Compound  Symmetry  Functional  Plasma frequency [eV]  Fermi velocity vF (rms) [×10⁵ m/s]  ρ0 × λ [×10⁻¹⁶ Ω m²]  Smallest principal plasma frequency [eV]  Drude plasma energy (maximum over directions) [eV]  ρλ product along the best axis [×10⁻¹⁶ Ω m²]
Y2FeB  R3m, No. 160  r2SCAN+rVV10  2.52  2.87  26.7  1.63  2.86  22.4
ScAuGe  P63mc, No. 186  r²SCAN  1.20  2.57  151  0.84  1.34  146
Ti2Ta3Si4  P21/c  r²SCAN  3.11  4.08  21.8  2.94  3.22  20.3
Sc7Sn3N2  Cmmm, No. 65  r²SCAN  2.67  2.95  21.4  2.25  2.99  17.0
TiV3Ga2  C2/m, No. 12  r²SCAN  1.51  1.59  36.9  1.29  1.68  31.7
CrP4  C2/c, No. 15  r²SCAN  2.11  3.78  47.2  0.86  2.73  32.0
ZrPtZn5  P4/mmm, No. 123  r²SCAN  4.82  6.94  15.4  4.66  5.12  13.4
ScMoGa  Imma, No. 74  r²SCAN  4.02  4.11  13.5  3.06  5.12  9.14
Ga3Bi  P63/mmc  r²SCAN  7.23  10.8  10.7  6.58  8.37  8.54
Y2Cu3Si  Fmmm, No. 69  r²SCAN  3.61  3.79  16.3  3.10  3.95  14.6
Ca2Mg3Pt2Ga  Cm, No. 8  r²SCAN  4.00  5.20  17.8  2.54  4.63  12.8
Ti2AlB2  P4/mbm, No. 127  r²SCAN  2.91  3.47  20.5  2.20  3.97  10.5